Simulation summary

## LaYO3 (space group P3m1), at 7.5 GPa
PBEsol results
change in volume: -5.122 %